First-principles data

| Crystal | System | Method | Remark | In 3d XPS binding energy shift vs. the mean over In atoms in the defect-free film [eV] |
|---|---|---|---|---|
| InGaZnO4 with an amorphous structure | In atom (neighbours O at 2.07, 2.07, 2.10, 2.12 and 2.48 Å; nearest metal In at 2.98 Å; 2.34 Å from the defect) at interstitial H (charge +1; as a hydroxyl; nearest metals In at 2.3 Å, Ga at 2.4 Å, In at 2.5 Å, Ga at 2.6 Å and Ga at 2.9 Å) | LAK ΔSCF on r²SCAN geometries | not checked against measurements; a learned potential made the glass; without the cell's charged background, about 0.2 eV higher per unit of positive charge | 0.30 |